Computed values

[HSE] A15 Mo3Ge [Pm-3n], W substituting for Mo, 1 in 24: mean density of states in a window of roughly ±0.4 eV centred on EF = 0.399 states/eV per atom